{"formula": "Sn2Ag4Au3", "sg": "C2/m", "case": "neutral V_Au (next to 8 Ag and 4 Sn), 36 atoms per supercell, pure elements as reference", "xc": "PET-OMAD-S (machine-learned potential)", "E_form [eV]": 0.57}
{"formula": "ordered Sn0.5Si3.5Ge3C", "sg": "Imm2", "case": "neutral Si_Ge (site 1 of 3), 32 atoms per supercell, pure elements as reference", "xc": "SevenNet-0 (machine-learned potential)", "remark": "doubtful: it relaxed to a cell whose proportions differ from the given one's by over 8%", "E_form [eV]": 0.04}
{"formula": "AlCr", "sg": "P4/nmm", "case": "neutral H_i, 32-atom host supercell, Al-rich regime", "xc": "r2SCAN meta-GGA", "E_form [eV]": 0.11}
{"formula": "Ga3PAs2", "sg": "Pm", "case": "neutral P_i, 24 atoms per supercell, pure elements as reference", "xc": "DFT (PBEsol)", "E_form [eV]": 3.05}
{"formula": "MoSnTe4", "sg": "P-6m2", "case": "neutral V_Sn, 24 atoms per supercell, pure elements as reference", "xc": "r²SCAN+rVV10", "remark": "doubtful", "E_form [eV]": 0.23}
{"formula": "Ag2TeS2Se", "sg": "Cc", "case": "neutral Ag vacancy (next to 3 S and 1 Se), 48-atom cell, from the pure elements", "xc": "SevenNet-0 (machine-learned potential)", "E_form [eV]": 0.52}
{"formula": "Pt2IrZr", "sg": "P4/mmm", "case": "neutral N_i, 32 atoms per supercell, pure elements as reference", "xc": "r2SCAN meta-GGA", "E_form [eV]": 2.03}
{"formula": "ordered SnS1.2Se0.8", "sg": "P3m1", "case": "neutral V_Sn (site 1 of 5), 45 atoms per supercell, pure elements as reference", "xc": "HSE06+D3(BJ)", "remark": "doubtful: it includes the strain energy of another functional's geometry", "E_form [eV]": 5.60}